Relaxed structures from a DFT study of P substituting for Si at the coincidence interface of Si-terminated CoSi2(111) with Si-terminated 3C-SiC(111)

They can include metastable forms and reference structures, such as a clean host or a free molecule. Learned potentials proposed many of the starting structures, and made any amorphous part.

A periodic cell (C52Co36PSi123), relaxed in r2SCAN with the first 53 atoms held:
212
Lattice="11.2757 0 0 -5.6379 9.765 0 0 0 22.6216" pbc="T T T"
Co 0.56 2.131 0.224
Co 3.724 2.077 0.18
Co 7.621 2.184 0.18
Co 5.58 5.506 0.18
Co -4.067 8.218 0.224
Co 3.518 9.182 0.224
Co -1.726 5.23 0.847
Co 1.977 5.653 0.847
Co -0.24 8.648 0.847
Si 2.005 0.775 1.145
Si 9.608 1.346 1.145
Si 5.312 7.645 1.145
Si 5.624 1.184 1.162
Si 0.259 4.25 1.183
Si 3.857 4.306 1.162
Si 7.444 4.276 1.162
Si -2.081 7.419 1.183
Si 1.834 7.861 1.183
Si 0.004 0 19.827
Si 6.062 1.487 19.945
Si 0.769 2.977 19.949
Si 3.901 3.776 19.945
Si 6.963 4.503 19.945
Si -3.438 7.615 19.949
Si 2.681 8.939 19.949
Si 2.999 0.852 20.002
Si 9.044 2.169 20.002
Si -1.332 5.279 19.962
Si 1.738 5.97 19.962
Si 4.882 6.745 20.002
Si -0.395 8.283 19.962
C -0.994 3.494 20.524
C 2.13 4.197 20.493
C -3.062 5.826 20.493
C 3.115 7.154 20.524
C -2.11 8.883 20.524
C 0.944 9.508 20.493
C 9.593 0.386 20.564
C 1.181 1.268 20.564
C 4.352 2.074 20.629
C 7.309 2.729 20.629
C 5.264 4.963 20.629
C 0.004 6.51 20.604
C 6.151 8.112 20.564
Si 5.642 3.255 22.177
Si 0.004 0 22.281
Si 2.08 3.745 22.298
Si -3.429 6.095 22.298
Si 1.361 9.69 22.298
Si -1.45 3.329 22.35
Si 3.486 6.842 22.35
Si -2.024 9.36 22.35
Si 0.004 6.51 22.529
Si 0.163 2.142 2.626
Si 3.753 2.142 2.611
Si 7.556 2.174 2.611
Si 5.629 5.451 2.613
Si -3.855 8.561 2.624
Si 3.715 8.832 2.625
Si 1.887 5.365 2.997
Si -1.911 5.46 2.997
Si 0.067 8.705 2.994
Co 1.938 0.968 3.411
Co 5.676 1.127 3.437
Co 9.48 1.189 3.413
Co 3.793 4.292 3.442
Co 7.479 4.346 3.438
Co 5.521 7.61 3.411
Co -0.023 4.303 3.466
Co -1.881 7.648 3.453
Co 1.942 7.582 3.458
Si 0.009 0.001 4.295
Si 3.797 0.031 4.318
Si 7.598 0.063 4.261
Si 1.91 3.163 4.266
Si 5.652 3.255 4.263
Si 9.37 3.268 4.324
Si 0.013 6.512 4.321
Si 3.78 6.47 4.32
Si 7.441 6.542 4.256
Si 1.879 1.052 5.765
Si 5.643 1.081 5.765
Si 9.444 1.1 5.767
Si 0.027 4.337 5.791
Si 7.544 4.34 5.771
Si 3.771 4.352 5.775
Si -1.88 7.593 5.772
Si 1.895 7.613 5.779
Si 5.622 7.624 5.761
Co 5.658 3.254 6.535
Co -3.744 6.517 6.546
Co 7.531 0.006 6.554
Co -1.829 3.265 6.599
Co 1.897 3.251 6.56
Co 0.014 6.524 6.581
Co 3.748 6.541 6.592
Co -1.882 9.734 6.591
Co 0.011 0.004 6.654
Si 5.639 5.435 7.244
Si 3.787 2.155 7.255
Si 7.547 2.186 7.257
Si 0.048 2.169 7.419
Si -1.856 5.429 7.363
Si 1.893 5.429 7.366
Si -3.772 8.655 7.404
Si 0.009 8.69 7.364
Si 3.762 8.711 7.407
Si 7.484 0.013 8.817
Si 1.968 3.279 8.844
Si 5.673 3.295 8.791
Si -3.715 6.456 8.825
Si 0.014 6.534 8.835
Si -1.946 9.674 8.837
Si -1.788 3.255 8.863
Si 3.734 6.592 8.856
Si 0.015 0.004 8.963
Co 3.851 2.106 9.486
Co 7.55 2.167 9.495
Co 5.625 5.465 9.468
Co -1.781 5.39 9.78
Co 1.895 5.518 9.774
Co -0.061 8.7 9.799
Co 0.2 2.189 9.88
Co -3.825 8.518 9.873
Co 3.66 8.837 9.884
P 5.722 1.151 10.203
Si 3.801 4.295 10.161
Si 0.096 4.355 10.193
Si 7.484 4.356 10.166
Si -1.882 7.535 10.21
Si 1.835 7.66 10.202
Si 2.06 0.986 10.284
Si 9.447 1.274 10.288
Si 5.471 7.536 10.291
Si 0.763 2.944 12.329
Si -1.361 5.29 12.263
Si 1.74 5.938 12.266
Si -3.466 7.629 12.332
Si -0.38 8.288 12.28
Si 2.708 8.948 12.329
Si 3.901 3.771 12.45
Si 3.003 0.796 12.462
Si 6.058 1.483 12.462
Si 9.079 2.202 12.458
Si 6.953 4.507 12.451
Si 4.83 6.76 12.461
Si -5.638 9.763 12.621
C 0.003 6.505 12.922
C -0.933 3.513 13.002
C 2.124 4.199 12.988
C -3.058 5.825 12.99
C 3.062 7.2 13.005
C -2.129 8.813 13.01
C 0.935 9.502 12.98
C 9.55 0.468 13.108
C 1.268 1.257 13.11
C 4.333 2.017 13.054
C 7.354 2.731 13.055
C 5.227 5.005 13.067
C 6.096 8.035 13.111
Si 0.002 6.507 14.844
Si -0.892 3.517 14.9
Si 2.145 4.247 14.9
Si -3.029 5.785 14.901
Si 3.039 7.232 14.902
Si -2.144 8.777 14.906
Si 0.888 9.496 14.902
Si 9.536 0.481 14.987
Si 1.288 1.265 14.987
Si 4.334 2.009 14.951
Si 7.367 2.743 14.951
Si 5.216 5.008 14.954
Si 6.093 8.015 14.988
C 4.785 0.253 15.541
C 8.664 4.013 15.538
C 0.418 4.763 15.51
C 3.468 5.495 15.541
C -1.717 7.02 15.512
C 1.305 7.743 15.509
C 7.799 0.985 15.562
C -0.458 1.767 15.552
C 2.595 2.517 15.56
C 5.639 3.253 15.563
C 6.525 6.26 15.564
C 4.339 8.483 15.552
C -3.877 9.278 15.554
Si 4.764 0.254 17.449
Si -0.461 1.761 17.432
Si 5.64 3.254 17.448
Si 8.677 3.995 17.447
Si 0.42 4.764 17.419
Si 3.48 5.514 17.448
Si -1.717 7.02 17.42
Si 1.305 7.744 17.419
Si 4.346 8.483 17.433
Si -3.879 9.285 17.433
Si 7.796 0.968 17.455
Si 2.583 2.53 17.454
Si 6.543 6.265 17.456
C 0.002 0 17.974
C 0.827 3.013 18.046
C -3.437 7.545 18.047
C 2.619 8.971 18.047
C 3.025 0.796 18.08
C 6.058 1.499 18.06
C 9.078 2.218 18.08
C 3.912 3.771 18.06
C 6.952 4.494 18.06
C -1.304 5.268 18.055
C 1.73 5.999 18.055
C 4.82 6.75 18.08
C -0.419 8.262 18.055

A periodic cell (C52Co36PSi123), relaxed in r2SCAN with the first 53 atoms held:
212
Lattice="11.2757 0 0 -5.6379 9.765 0 0 0 22.6216" pbc="T T T"
Co 0.56 2.131 0.224
Co 3.724 2.077 0.18
Co 7.621 2.184 0.18
Co 5.58 5.506 0.18
Co -4.067 8.218 0.224
Co 3.518 9.182 0.224
Co -1.726 5.23 0.847
Co 1.977 5.653 0.847
Co -0.24 8.648 0.847
Si 2.005 0.775 1.145
Si 9.608 1.346 1.145
Si 5.312 7.645 1.145
Si 5.624 1.184 1.162
Si 0.259 4.25 1.183
Si 3.857 4.306 1.162
Si 7.444 4.276 1.162
Si -2.081 7.419 1.183
Si 1.834 7.861 1.183
Si 0.004 0 19.827
Si 6.062 1.487 19.945
Si 0.769 2.977 19.949
Si 3.901 3.776 19.945
Si 6.963 4.503 19.945
Si -3.438 7.615 19.949
Si 2.681 8.939 19.949
Si 2.999 0.852 20.002
Si 9.044 2.169 20.002
Si -1.332 5.279 19.962
Si 1.738 5.97 19.962
Si 4.882 6.745 20.002
Si -0.395 8.283 19.962
C -0.994 3.494 20.524
C 2.13 4.197 20.493
C -3.062 5.826 20.493
C 3.115 7.154 20.524
C -2.11 8.883 20.524
C 0.944 9.508 20.493
C 9.593 0.386 20.564
C 1.181 1.268 20.564
C 4.352 2.074 20.629
C 7.309 2.729 20.629
C 5.264 4.963 20.629
C 0.004 6.51 20.604
C 6.151 8.112 20.564
Si 5.642 3.255 22.177
Si 0.004 0 22.281
Si 2.08 3.745 22.298
Si -3.429 6.095 22.298
Si 1.361 9.69 22.298
Si -1.45 3.329 22.35
Si 3.486 6.842 22.35
Si -2.024 9.36 22.35
Si 0.004 6.51 22.529
Si 0.168 2.136 2.623
Si 3.758 2.138 2.61
Si 7.56 2.169 2.612
Si 5.634 5.446 2.614
Si -3.852 8.557 2.623
Si 3.719 8.826 2.624
Si 1.892 5.36 2.993
Si -1.908 5.46 2.997
Si 0.072 8.696 2.994
Co 1.945 0.964 3.411
Co 5.68 1.118 3.438
Co 9.485 1.183 3.41
Co 3.797 4.287 3.441
Co 7.488 4.34 3.44
Co 5.526 7.604 3.411
Co -0.021 4.3 3.457
Co -1.879 7.649 3.457
Co 1.947 7.574 3.456
Si 3.803 0.026 4.325
Si 7.605 0.055 4.259
Si 1.914 3.158 4.256
Si 5.658 3.249 4.257
Si 9.379 3.259 4.323
Si 0.016 6.506 4.312
Si 3.786 6.464 4.319
Si 7.447 6.537 4.259
Si -5.623 9.759 4.291
Si 1.89 1.045 5.759
Si 5.656 1.07 5.77
Si 9.454 1.085 5.76
Si 0.033 4.33 5.772
Si 3.783 4.346 5.768
Si 7.559 4.327 5.776
Si -1.871 7.59 5.778
Si 1.903 7.602 5.774
Si 5.634 7.611 5.762
Co 1.901 3.25 6.547
Co 5.667 3.245 6.527
Co -1.804 3.247 6.604
Co -3.733 6.506 6.551
Co 0.019 6.505 6.567
Co 3.76 6.534 6.594
Co -1.873 9.735 6.607
Co -5.613 9.755 6.647
Co 1.909 9.756 6.552
Si 3.793 2.156 7.235
Si 7.556 2.175 7.25
Si 5.649 5.418 7.238
Si 0.073 2.146 7.408
Si -1.848 5.413 7.363
Si 1.901 5.436 7.35
Si -3.751 8.644 7.406
Si 0.026 8.666 7.358
Si 3.773 8.7 7.409
Si 5.664 3.227 8.8
Si 1.947 3.342 8.805
Si -3.708 6.434 8.834
Si 0.023 6.501 8.822
Si 1.848 9.761 8.831
Si -1.742 3.227 8.864
Si 3.747 6.577 8.859
Si -5.613 9.727 8.931
Si -1.888 9.664 8.859
Co 3.742 2.107 9.463
Co 7.607 2.169 9.473
Co 5.632 5.422 9.452
Co -1.756 5.342 9.79
Co 1.893 5.516 9.77
Co -0.056 8.627 9.775
Co 0.313 2.095 9.942
Co -3.785 8.513 9.867
Co 3.699 8.825 9.884
Si 3.8 4.282 10.149
Si 5.701 1.125 10.155
Si 0.12 4.296 10.215
Si 7.488 4.333 10.157
Si -1.872 7.485 10.205
Si 1.861 7.657 10.205
P 2.137 0.894 10.327
Si 9.492 1.264 10.306
Si 5.51 7.494 10.281
Si -1.364 5.292 12.263
Si 1.738 5.947 12.271
Si -3.473 7.63 12.331
Si -0.375 8.298 12.267
Si 2.697 8.955 12.345
Si 6.055 1.49 12.449
Si 0.764 2.967 12.359
Si 3.893 3.775 12.448
Si 6.95 4.506 12.446
Si 2.984 0.796 12.486
Si 9.073 2.206 12.467
Si 4.829 6.769 12.457
Si 11.247 0.024 12.607
C -0.002 6.511 12.921
C -0.938 3.519 13.013
C 2.124 4.213 12.998
C -3.064 5.829 12.987
C 3.061 7.205 13.008
C -2.137 8.818 13
C 0.931 9.504 12.993
C 9.53 0.476 13.128
C 1.26 1.269 13.112
C 4.314 2.02 13.053
C 7.352 2.74 13.063
C 5.221 5.009 13.061
C 6.088 8.057 13.097
Si -0.001 6.512 14.843
Si -0.897 3.523 14.908
Si 2.143 4.255 14.908
Si -3.034 5.788 14.899
Si 3.037 7.236 14.905
Si -2.149 8.781 14.903
Si 0.884 9.499 14.905
Si 9.526 0.485 14.996
Si 1.282 1.272 14.991
Si 4.325 2.013 14.951
Si 7.364 2.747 14.953
Si 5.211 5.013 14.95
Si 6.087 8.026 14.98
C 4.779 0.256 15.541
C 8.659 4.019 15.542
C 0.415 4.768 15.514
C 3.466 5.5 15.545
C -1.722 7.025 15.509
C 1.302 7.745 15.512
C 7.792 0.99 15.57
C -0.464 1.771 15.556
C 2.589 2.522 15.565
C 5.633 3.257 15.56
C 6.519 6.268 15.558
C 4.335 8.488 15.554
C -3.881 9.284 15.551
Si 4.761 0.256 17.448
Si -0.463 1.764 17.435
Si 5.637 3.256 17.446
Si 8.674 3.999 17.448
Si 0.417 4.767 17.421
Si 3.478 5.517 17.45
Si -1.72 7.023 17.418
Si 1.303 7.745 17.42
Si 4.345 8.485 17.434
Si -3.881 9.287 17.432
Si 7.792 0.971 17.458
Si 2.58 2.533 17.457
Si 6.54 6.269 17.452
C 0.001 0.002 17.975
C 0.824 3.015 18.048
C -3.439 7.547 18.046
C 2.617 8.973 18.048
C 3.022 0.798 18.081
C 6.054 1.501 18.061
C 9.075 2.221 18.082
C 3.909 3.774 18.061
C 6.949 4.497 18.059
C -1.306 5.271 18.055
C 1.729 6.001 18.057
C 4.818 6.752 18.081
C -0.421 8.264 18.055

A periodic cell (C52Co36PSi123), relaxed in r2SCAN with the first 53 atoms held:
212
Lattice="11.2757 0 0 -5.6379 9.765 0 0 0 22.6216" pbc="T T T"
Co 0.56 2.131 0.224
Co 3.724 2.077 0.18
Co 7.621 2.184 0.18
Co 5.58 5.506 0.18
Co -4.067 8.218 0.224
Co 3.518 9.182 0.224
Co -1.726 5.23 0.847
Co 1.977 5.653 0.847
Co -0.24 8.648 0.847
Si 2.005 0.775 1.145
Si 9.608 1.346 1.145
Si 5.312 7.645 1.145
Si 5.624 1.184 1.162
Si 0.259 4.25 1.183
Si 3.857 4.306 1.162
Si 7.444 4.276 1.162
Si -2.081 7.419 1.183
Si 1.834 7.861 1.183
Si 0.004 0 19.827
Si 6.062 1.487 19.945
Si 0.769 2.977 19.949
Si 3.901 3.776 19.945
Si 6.963 4.503 19.945
Si -3.438 7.615 19.949
Si 2.681 8.939 19.949
Si 2.999 0.852 20.002
Si 9.044 2.169 20.002
Si -1.332 5.279 19.962
Si 1.738 5.97 19.962
Si 4.882 6.745 20.002
Si -0.395 8.283 19.962
C -0.994 3.494 20.524
C 2.13 4.197 20.493
C -3.062 5.826 20.493
C 3.115 7.154 20.524
C -2.11 8.883 20.524
C 0.944 9.508 20.493
C 9.593 0.386 20.564
C 1.181 1.268 20.564
C 4.352 2.074 20.629
C 7.309 2.729 20.629
C 5.264 4.963 20.629
C 0.004 6.51 20.604
C 6.151 8.112 20.564
Si 5.642 3.255 22.177
Si 0.004 0 22.281
Si 2.08 3.745 22.298
Si -3.429 6.095 22.298
Si 1.361 9.69 22.298
Si -1.45 3.329 22.35
Si 3.486 6.842 22.35
Si -2.024 9.36 22.35
Si 0.004 6.51 22.529
Si 0.159 2.14 2.624
Si 3.75 2.143 2.612
Si 7.555 2.174 2.613
Si 5.625 5.453 2.614
Si -3.859 8.562 2.622
Si 3.713 8.832 2.625
Si 1.876 5.367 2.994
Si -1.921 5.463 2.995
Si 0.063 8.706 2.994
Co 1.934 0.969 3.412
Co 5.673 1.128 3.436
Co 9.477 1.189 3.416
Co 3.784 4.296 3.438
Co 7.474 4.347 3.438
Co 5.518 7.612 3.413
Co -0.035 4.303 3.457
Co 1.937 7.582 3.456
Co -1.885 7.651 3.452
Si 0.005 0.002 4.301
Si 3.794 0.033 4.314
Si 7.594 0.062 4.262
Si 1.9 3.164 4.258
Si 5.644 3.257 4.252
Si 9.362 3.267 4.324
Si 0.007 6.511 4.311
Si 3.775 6.473 4.318
Si 7.435 6.544 4.255
Si 1.874 1.054 5.764
Si 5.639 1.084 5.765
Si 9.439 1.099 5.773
Si 0.016 4.333 5.775
Si 7.534 4.341 5.768
Si 3.76 4.357 5.768
Si -1.884 7.596 5.767
Si 1.89 7.612 5.774
Si 5.616 7.627 5.766
Co 1.881 3.257 6.548
Co 5.645 3.26 6.521
Co -3.748 6.52 6.546
Co -1.836 3.269 6.603
Co 0.007 6.514 6.567
Co 3.742 6.546 6.593
Co -1.881 9.734 6.587
Co 1.887 9.763 6.555
Co 0.01 0.005 6.669
Si 3.773 2.163 7.237
Si 7.534 2.185 7.241
Si 5.629 5.432 7.236
Si -1.865 5.429 7.35
Si 0.002 8.677 7.349
Si 0.039 2.171 7.419
Si 1.891 5.434 7.356
Si -3.765 8.661 7.394
Si 3.756 8.716 7.416
Si 7.452 0.011 8.834
Si 1.924 3.319 8.828
Si 5.643 3.266 8.794
Si 7.539 6.447 8.81
Si 0.022 6.508 8.807
Si -1.92 9.727 8.833
Si -1.789 3.269 8.87
Si 3.725 6.6 8.859
Si 0.019 0.003 8.983
Co 3.759 2.149 9.457
Co 7.554 2.187 9.458
Co 5.613 5.463 9.454
Co -1.789 5.42 9.792
Co 1.884 5.533 9.78
Co -0.13 8.611 9.789
Co 0.19 2.193 9.885
Co -3.771 8.496 9.868
Co 3.662 8.836 9.883
Si 5.67 1.125 10.158
Si 3.786 4.305 10.154
Si 7.467 4.349 10.155
Si 0.085 4.362 10.213
P -1.91 7.509 10.19
Si 1.822 7.676 10.207
Si 2.041 0.974 10.283
Si 9.426 1.283 10.289
Si 5.485 7.535 10.282
Si 0.766 2.947 12.334
Si -1.348 5.277 12.285
Si 1.745 5.938 12.263
Si -3.452 7.626 12.344
Si -0.377 8.299 12.28
Si 2.702 8.948 12.34
Si 3.902 3.768 12.448
Si 6.958 4.499 12.448
Si 3.006 0.799 12.461
Si 6.063 1.488 12.451
Si 9.08 2.2 12.465
Si 4.835 6.761 12.456
Si 11.27 0.003 12.636
C 0.003 6.509 12.916
C -0.928 3.508 13.014
C 2.126 4.201 12.989
C -3.051 5.824 12.982
C 3.067 7.199 13.005
C -2.125 8.813 13.005
C 0.938 9.5 12.995
C 9.547 0.467 13.117
C 1.269 1.259 13.111
C 4.33 2.02 13.063
C 7.362 2.735 13.066
C 5.231 5.005 13.061
C 6.101 8.038 13.105
Si 0.004 6.51 14.843
Si -0.889 3.517 14.908
Si 2.147 4.248 14.901
Si -3.025 5.784 14.901
Si 3.042 7.231 14.902
Si -2.141 8.78 14.904
Si 0.89 9.496 14.906
Si 9.536 0.481 14.993
Si 1.291 1.267 14.99
Si 4.334 2.011 14.952
Si 7.371 2.744 14.954
Si 5.218 5.008 14.95
Si 6.096 8.017 14.987
C 4.786 0.254 15.543
C 8.667 4.015 15.542
C 0.42 4.765 15.511
C 3.471 5.495 15.541
C -1.716 7.022 15.51
C 1.308 7.742 15.511
C 7.801 0.986 15.567
C -0.456 1.766 15.555
C 2.595 2.518 15.564
C 5.641 3.255 15.564
C 6.527 6.261 15.561
C 4.341 8.482 15.553
C -3.874 9.279 15.553
Si 4.764 0.254 17.449
Si -0.46 1.761 17.435
Si 5.641 3.255 17.447
Si 8.678 3.997 17.448
Si 0.421 4.765 17.42
Si 3.481 5.514 17.448
Si -1.716 7.021 17.419
Si 1.307 7.743 17.419
Si 4.348 8.482 17.433
Si -3.877 9.285 17.433
Si 7.797 0.969 17.457
Si 2.583 2.531 17.456
Si 6.544 6.265 17.454
C 0.004 -0.001 17.975
C 0.827 3.014 18.047
C -3.436 7.545 18.047
C 2.62 8.971 18.047
C 3.025 0.797 18.081
C 6.058 1.499 18.061
C 9.078 2.219 18.081
C 3.912 3.772 18.061
C 6.953 4.494 18.06
C -1.303 5.269 18.056
C 1.732 5.999 18.056
C 4.821 6.749 18.08
C -0.417 8.262 18.055

A periodic cell (C52Co36PSi123), relaxed in r2SCAN with the first 53 atoms held:
212
Lattice="11.2757 0 0 -5.6379 9.765 0 0 0 22.6216" pbc="T T T"
Co 0.56 2.131 0.224
Co 3.724 2.077 0.18
Co 7.621 2.184 0.18
Co 5.58 5.506 0.18
Co -4.067 8.218 0.224
Co 3.518 9.182 0.224
Co -1.726 5.23 0.847
Co 1.977 5.653 0.847
Co -0.24 8.648 0.847
Si 2.005 0.775 1.145
Si 9.608 1.346 1.145
Si 5.312 7.645 1.145
Si 5.624 1.184 1.162
Si 0.259 4.25 1.183
Si 3.857 4.306 1.162
Si 7.444 4.276 1.162
Si -2.081 7.419 1.183
Si 1.834 7.861 1.183
Si 0.004 0 19.827
Si 6.062 1.487 19.945
Si 0.769 2.977 19.949
Si 3.901 3.776 19.945
Si 6.963 4.503 19.945
Si -3.438 7.615 19.949
Si 2.681 8.939 19.949
Si 2.999 0.852 20.002
Si 9.044 2.169 20.002
Si -1.332 5.279 19.962
Si 1.738 5.97 19.962
Si 4.882 6.745 20.002
Si -0.395 8.283 19.962
C -0.994 3.494 20.524
C 2.13 4.197 20.493
C -3.062 5.826 20.493
C 3.115 7.154 20.524
C -2.11 8.883 20.524
C 0.944 9.508 20.493
C 9.593 0.386 20.564
C 1.181 1.268 20.564
C 4.352 2.074 20.629
C 7.309 2.729 20.629
C 5.264 4.963 20.629
C 0.004 6.51 20.604
C 6.151 8.112 20.564
Si 5.642 3.255 22.177
Si 0.004 0 22.281
Si 2.08 3.745 22.298
Si -3.429 6.095 22.298
Si 1.361 9.69 22.298
Si -1.45 3.329 22.35
Si 3.486 6.842 22.35
Si -2.024 9.36 22.35
Si 0.004 6.51 22.529
Si 0.159 2.139 2.622
Si 3.751 2.142 2.611
Si 7.551 2.175 2.612
Si 5.622 5.448 2.612
Si -3.86 8.559 2.622
Si 3.71 8.829 2.623
Si 1.882 5.361 2.994
Si -1.933 5.454 2.994
Si 0.056 8.712 2.994
Co 1.934 0.967 3.411
Co 5.672 1.133 3.449
Co 9.476 1.188 3.411
Co 3.788 4.289 3.45
Co 5.514 7.609 3.411
Co -0.035 4.303 3.454
Co 7.461 4.341 3.45
Co -1.889 7.646 3.452
Co 1.931 7.579 3.452
Si 0.003 -0.001 4.291
Si 3.791 0.027 4.318
Si 7.593 0.058 4.257
Si 1.897 3.161 4.258
Si 5.64 3.254 4.294
Si 9.36 3.266 4.317
Si 0.002 6.509 4.309
Si 3.77 6.471 4.316
Si 7.432 6.543 4.257
Si 1.866 1.045 5.761
Si 5.636 1.077 5.776
Si 9.442 1.092 5.762
Si 0.012 4.335 5.773
Si 7.531 4.34 5.777
Si 3.756 4.351 5.777
Si -1.886 7.589 5.771
Si 1.881 7.606 5.772
Si 5.613 7.629 5.762
Co 1.873 3.251 6.549
Co -3.753 6.521 6.549
Co 1.891 9.758 6.548
Co -1.835 3.263 6.591
Co 5.641 3.255 6.591
Co 0.003 6.51 6.563
Co 3.735 6.542 6.591
Co -1.889 9.725 6.591
Co 0.004 0 6.655
Si 3.744 2.141 7.209
Si 7.557 2.167 7.208
Si 5.627 5.457 7.208
Si 0.033 2.16 7.417
Si -1.868 5.428 7.361
Si 1.878 5.43 7.361
Si -3.776 8.661 7.417
Si 0.004 8.672 7.361
Si 3.758 8.709 7.417
Si 7.466 0.015 8.832
Si 1.92 3.297 8.832
P 5.639 3.257 8.812
Si 0.003 6.511 8.816
Si 7.536 6.457 8.832
Si -1.796 3.254 8.856
Si 3.722 6.582 8.856
Si -1.918 9.697 8.856
Si 0.003 0.001 8.969
Co 3.809 2.16 9.416
Co 7.503 2.219 9.415
Co 5.608 5.39 9.416
Co -1.791 5.385 9.779
Co 1.875 5.519 9.779
Co -0.073 8.627 9.779
Co 0.169 2.181 9.871
Co -3.828 8.531 9.872
Co 3.669 8.82 9.871
Si 5.672 1.098 10.161
Si 0.081 4.348 10.204
Si 3.757 4.307 10.161
Si 7.493 4.362 10.161
Si -1.907 7.525 10.203
Si 1.837 7.659 10.203
Si 2.062 1.008 10.28
Si 9.375 1.28 10.279
Si 5.484 7.48 10.279
Si 0.764 2.948 12.336
Si -1.359 5.292 12.268
Si 1.74 5.94 12.268
Si -3.461 7.634 12.335
Si -0.37 8.3 12.268
Si 2.709 8.95 12.335
Si 3.007 0.803 12.461
Si 6.065 1.494 12.453
Si 9.084 2.2 12.461
Si 3.905 3.77 12.453
Si 6.956 4.503 12.453
Si 4.835 6.764 12.461
Si 0.004 0.001 12.631
C 0.004 6.511 12.92
C -0.93 3.515 13.007
C 2.127 4.201 12.988
C -3.058 5.827 12.988
C 3.065 7.2 13.006
C -2.124 8.818 13.007
C 0.943 9.504 12.988
C 9.556 0.468 13.111
C 1.271 1.26 13.111
C 4.332 2.023 13.064
C 7.364 2.738 13.063
C 5.229 5.006 13.063
C 6.099 8.039 13.11
Si 0.004 6.511 14.842
Si -0.89 3.519 14.903
Si 2.147 4.248 14.902
Si -3.027 5.786 14.902
Si 3.041 7.232 14.903
Si -2.14 8.78 14.903
Si 0.892 9.498 14.902
Si 9.539 0.482 14.989
Si 1.291 1.268 14.989
Si 4.335 2.012 14.953
Si 7.372 2.746 14.953
Si 5.218 5.009 14.953
Si 6.095 8.018 14.989
C 4.788 0.255 15.542
C 8.667 4.016 15.542
C 0.42 4.765 15.511
C 3.47 5.496 15.542
C -1.716 7.023 15.511
C 1.307 7.744 15.511
C 7.803 0.987 15.564
C -0.456 1.768 15.554
C 2.596 2.519 15.564
C 5.642 3.256 15.565
C 6.526 6.261 15.564
C 4.341 8.484 15.553
C -3.874 9.28 15.553
Si 4.766 0.255 17.448
Si -0.459 1.762 17.433
Si 5.642 3.256 17.448
Si 8.679 3.997 17.448
Si 0.421 4.766 17.419
Si 3.481 5.515 17.448
Si -1.716 7.022 17.419
Si 1.306 7.744 17.419
Si 4.348 8.483 17.433
Si -3.877 9.286 17.433
Si 7.798 0.969 17.455
Si 2.584 2.531 17.456
Si 6.544 6.266 17.455
C 0.004 0 17.975
C 0.827 3.014 18.047
C -3.436 7.546 18.047
C 2.62 8.972 18.047
C 3.026 0.797 18.081
C 6.059 1.5 18.061
C 9.079 2.219 18.081
C 3.913 3.772 18.061
C 6.954 4.495 18.061
C -1.303 5.269 18.056
C 1.732 6 18.056
C 4.821 6.75 18.081
C -0.418 8.262 18.056
